DFT results

the gas-phase reaction InCl3(AsH3) → InCl3 + AsH3
functional: a collision-limit estimate on CCSD(T)//PBE0-D3(BJ)
remark: not checked against measurements
upper limit of log10 k∞ (k∞ in s⁻¹) at 200 °C: 10.8
upper limit of log10 k∞ (k∞ in s⁻¹) at 300 °C: 11.9
upper limit of log10 k∞ (k∞ in s⁻¹) at 400 °C: 12.6

polar orthorhombic (Pca21) Hf0.5Zr0.5O2 with Al on 12.5% of the cation sites and F on 6.25% of the anion sites, stress-free, one quasi-random Hf14Zr14Al4O60F4 cell, uniform polarization reversal with oxygen crossing the cation planes, through Pbcm
functional: DFT (LDA)
remark: the same calculation in r2SCAN+rVV10 missed its lab check; a more distorted form of the stress-free polar phase is lower; real films switch at far lower fields
intrinsic Ec from the steepest slope of the path (forward): 18.9 MV/cm
intrinsic coercive field from the maximum slope of the switching path, backward: 16.1 MV/cm

amorphous phase of In-Ga-Zn-O with 1:2:1 cation stoichiometry, Zn atom (bonded to 4 O; 3.23 Å from the defect) at an O vacancy holding one H (charge +1; as H on metal; the missing O was bonded to 3 Ga; nearest metals Ga at 1.7 Å, Ga at 2.7 Å, Zn at 3.2 Å, Ga at 3.3 Å and Zn at 3.5 Å)
functional: DFT (r2SCAN)
remark: such values missed their lab check; a learned potential made the glass
⁶⁷Zn C_Q: 25.1 MHz
EFG tensor asymmetry: 0.64

gas-phase reaction AlEt2Cl + NH3 → AlEtCl(NH2) + C2H6
functional: PBE0-D3(BJ)
imaginary frequency of the transition state (absolute value): 1444 cm^-1
TS N-H bond distance (cleaving bond): 1.330 Å
TS Al-C bond distance (cleaving bond): 2.150 Å
length of the incipient C-H bond at the first-order saddle point: 1.440 Å
length of the incipient Al-N bond at the first-order saddle point: 1.902 Å

gaseous Pd(allyl)H⁺, doublet, rearranged, cation of: (allyl)hydridopalladium
functional: ωB97X-D3(BJ)
zero-point energy: 2.233 eV

interstitial H2 in amorphous Ga-Zn-O (Ga:Zn = 2:1), mean over sites beside voids
functional: HSE06 (relaxed in HSE06) + transition-state theory with r2SCAN prefactors
remark: a learned potential made the glass; not checked against measurements
log10 rate constant (s⁻¹) for the lowest-barrier conversion of H2 into one metal-bound H and a hydroxyl, q = 0, T = 100 °C: 2.1
log10 rate constant (s⁻¹) for the lowest-barrier conversion of H2 into one metal-bound H and a hydroxyl, q = 0, T = 250 °C: 4.8
log10 rate constant (s⁻¹) for the lowest-barrier conversion of H2 into one metal-bound H and a hydroxyl, q = 0, T = 400 °C: 6.3

Ru (P6_3/mmc), molybdenum on the ruthenium site at the prism-plane a-type edge dislocation, Burgers vector 1/3⟨11-20⟩, line along [0001], glide plane (1-100), one defect per 8.5 Å of line
functional: RPBE on PBEsol geometries
remark: the same calculation in r2SCAN missed its lab check in other metals
binding energy to the dislocation (positive = attractive): 0.32 eV

amorphous InGaZnO4 (cooled at 3 K/ps), In atom (bonded to 6 O; to 5 O without the defect; 3.24 Å from the defect) at interstitial H (charge -1; as H on metal; nearest metals Ga at 1.7 Å, Zn at 1.8 Å, Ga at 2.5 Å, In at 2.9 Å and In at 3.2 Å)
functional: DFT (r2SCAN)
remark: not checked against measurements; a learned potential made the glass; usually not the lowest form at this charge; without the cell's charged background, about 0.2 eV higher per unit of positive charge; with the core hole its sign may differ
initial-state In 1s core-level binding energy shift relative to the In average in the defect-free film: -0.17 eV
initial-state In 1s core-level binding energy shift relative to the same atom in the defect-free structure: 0.09 eV

a free-standing (001) film of 6 cation layers cut from polar orthorhombic (Pca21) Hf0.5Zr0.5O2, polar axis c, Hf and Zr in alternate planes, at -3% biaxial strain, bare, faces named by its polarization as cut
functional: r2SCAN+rVV10
remark: not checked against measurements; the film left that phase as it relaxed, and what it became depends on the search
ECoN in cation layer 1 (numbered from the positive face of the polarization): 4.7
ECoN in cation layer 2 (numbered from the positive face of the polarization): 5.8
ECoN in cation layer 3 (numbered from the positive face of the polarization): 6.2
ECoN in cation layer 4 (numbered from the positive face of the polarization): 6.2
ECoN in cation layer 5 (numbered from the positive face of the polarization): 5.8
ECoN in cation layer 6 (numbered from the positive face of the polarization): 4.7

Cl-covered Mo(100) at a coverage of 2.5 Cl atoms/nm², starting from the clean surface, removal of one surface atom as Mo(g), 0.79 nm² cell
functional: RPBE//r2SCAN+rVV10
remark: not checked against measurements; an upper bound; r2SCAN+rVV10's magnetism here may be an artefact
E_removal (easiest site found, any ligands from the surface): 5.93 eV

two-atom system of uncharged Na and Ar in free space, lowest electronic state found, spin-unrestricted
functional: scalar-relativistic r2SCAN
⟨S²⟩ at 0.4 Å: 3.75
⟨S²⟩ at 0.45 Å: 0.76
⟨S²⟩ at 0.5 Å: 1.04
⟨S²⟩ at 0.6 Å: 0.76
⟨S²⟩ at 0.7 Å: 0.76
⟨S²⟩ at 0.8 Å: 0.75

bare Cu(111), reaction Si2Cl6 → Si2Cl5* + Cl*, 0.88 nm² cell, gas at 10 Pa
functional: transition-state theory on r2SCAN+rVV10
remark: this method missed its lab check on sticking probabilities; a lower, reacted state exists
log10 of the site-normalised net rate (s⁻¹) at 150 °C, parallel reactions not considered: -1.0
log10 of the site-normalised net rate (s⁻¹) at 250 °C, parallel reactions not considered: -0.9
log10 of the site-normalised net rate (s⁻¹) at 350 °C, parallel reactions not considered: -0.8
log10 of the site-normalised net rate (s⁻¹) at 450 °C, parallel reactions not considered: -0.7

Pt (Fm-3m), intrinsic stacking fault (ISF) on (111), under 3% compressive strain along the plane's normal, counting the work against that constant stress
functional: RPBE on r2SCAN geometries
remark: not checked against measurements
fault energy per unit area: 371 mJ/m²

gas-phase dissociative ionization e⁻ + MoCl2(PMe3) → MoCl(PMe3) + Cl⁺ + 2 e⁻
functional: r2SCAN-D4//ωB97X-D3(BJ)
remark: not checked against measurements
thermochemical threshold at 0 K: 17.08 eV

Ru(EtCp)2 adsorbed on bare Ir(111), coverage 0.98 per nm², intact
functional: r2SCAN+rVV10
remark: partly dissociated, with a bond stretched by over 18%; at best metastable, as a reacted form is lower in r2SCAN+rVV10
E_def,surf: 0.10 eV
adsorbate deformation energy: 2.05 eV
adsorbate-surface interaction energy relative to the deformed fragments: -3.52 eV
nonlocal dispersion contribution to the adsorption energy: -1.00 eV

m-HfO2, carbon incorporated on the oxygen sublattice, on the 4e site with 3 Hf + 1 O neighbours at a mean 2.19 Å
functional: G₀W₀@r2SCAN + r2SCAN relaxation energies
remark: an unsure finite-size correction; the host's gap may be too narrow; not converged with the cell's size; not checked against measurements
(3+/4+) CTL above the VBM: 2.50 eV

gas-phase reaction Ru(Me-amd)2(CO)2 → Ru(Me-amd)(CO)2 + Me-amd, Me-amd: N,N'-dimethylacetamidinate
functional: a collision-limit estimate on r2SCAN-D4//PBE0-D3(BJ) with Lindemann falloff
remark: not checked against measurements
log10 of the upper limit to the rate constant in s⁻¹ at 300 °C in 100 Pa of N2: -4.9

supported Mo_6 cluster on bare WC(0001), W-terminated, unreacted with the surface
functional: RPBE
remark: the same calculation in r2SCAN+rVV10 missed its lab check; a larger cell may hold a lower, longer shape
energy of the heaped or upright form less the flat-lying form: 0.68 eV

H3O⁺-assisted cleavage of the Si–N bond of Si(NHSiH3)2F-NHSiH3 (a Si3N4 model cluster) by HF in water, 3 further explicit waters, etchant at 1 mol/L, its parts already together, associative path
functional: PBE0-D3(BJ)/SMD//B3LYP-D4
remark: this method missed its lab check; the change with temperature is unreliable; ωB97M-V's Si-N barriers are far below those from measured etch rates
log10(k_Eyring/s⁻¹) per bond at 80 °C with 1 mol/L pre-associated etchant: 6.2

elementary step *HF → *F + *H on the Si-terminated tetragonal WSi2(112) surface
functional: RPBE//rev-vdW-DF2
remark: not checked against measurements
reaction energy for separately adsorbed reactants and products: -2.02 eV

clean (100) surface of silicon with p(2×2) ordering of buckled dimers, C atom (in C6H15O3Si; bonded to H, O and C, and to Si of the surface) of reacted Si(OEt)4 (split into C6H15O3Si (on Si) and C2H5O (on Si)), coverage 0.85 per nm²
functional: r2SCAN ΔSCF on r2SCAN+rVV10 geometries
remark: not checked against measurements; other products may be lower
core-level C 1s binding-energy shift (relative to C bonded to 2 H, O and C in gaseous Si(OEt)4): -0.78 eV
initial-state part of the C 1s shift (relative to C bonded to 2 H, O and C in gaseous Si(OEt)4): 1.64 eV
final-state (screening) part of the C 1s shift (relative to C bonded to 2 H, O and C in gaseous Si(OEt)4): -2.42 eV

HfSi2 (Cmcm), stoichiometric crystal
functional: RPBE + transition-state theory with r2SCAN vibrations
remark: the same calculation in r2SCAN missed its lab check on diffusion in compounds; a lower path may exist
activation energy for net-transport (non-tracer) diffusion of Si along the c axis at 300 °C: 0.89 eV
base-10 logarithm of the net-transport diffusion coefficient of silicon along [001], as distinct from its tracer value, in cm²/s at 100 °C: -15.1
base-10 logarithm of the net-transport diffusion coefficient of silicon along [001], as distinct from its tracer value, in cm²/s at 300 °C: -10.9
base-10 logarithm of the net-transport diffusion coefficient of silicon along [001], as distinct from its tracer value, in cm²/s at 400 °C: -9.8

solid Hf(C8H13O3)2(OiPr)2 (C8H13O3 has SMILES CC([O-])=CC(=O)OC(C)(C)C), molecular crystal, space group C2/c, 2 formula units per primitive cell
functional: rev-vdW-DF2
remark: this method missed its lab check on differences between like compounds
change in zero-point vibrational energy (ZPVE) upon sublimation: -3.1 kJ mol⁻¹

an isolated pair of neutral Ni and W atoms, lowest electronic state found, the interaction energy over the bare nuclei's repulsion
functional: scalar-relativistic r2SCAN
remark: not checked against measurements; lacks spin-orbit coupling, which matters here
screening function χ at an internuclear separation of 1 Å: 0.00453
screening function χ at an internuclear separation of 1.1 Å: 0.00295
screening function χ at an internuclear separation of 1.2 Å: 0.00190
screening function χ at an internuclear separation of 1.3 Å: 0.00120
screening function χ at an internuclear separation of 1.4 Å: 0.000729
screening function χ at an internuclear separation of 1.5 Å: 0.000417